{"compound": "YNi4Al", "space_group": "Cmmm", "method": "DFT-PBEsol", "volume [Å³/atom]": 13.6}
{"compound": "BaCaNi", "space_group": "P21/m", "system": "+2% uniaxial strain along [100]", "method": "DFT (LDA)", "volume [Å³/atom]": 31.3}
{"compound": "Pd3Ag3Sn2", "space_group": "P-6m2", "method": "hybrid DFT (HSE06)", "volume [Å³/atom]": 17.3}
{"compound": "W3PN2", "space_group": "R32", "method": "DFT-PBEsol", "volume [Å³/atom]": 11.7}
{"compound": "AuAgSn4", "space_group": "P4/mmm", "method": "WC", "volume [Å³/atom]": 25.3}
{"compound": "iron monosilicide", "space_group": "Pm-3m", "system": "+2% biaxial strain parallel to (111)", "method": "DFT (r2SCAN)", "volume [Å³/atom]": 10.4}
{"compound": "ordered Mg0.5Cd0.25Zn0.25S", "space_group": "P-42m", "method": "DFT-PBEsol", "volume [Å³/atom]": 22.2}
{"compound": "Al3NAs2", "space_group": "Imm2", "method": "optB88-vdW", "volume [Å³/atom]": 18.6}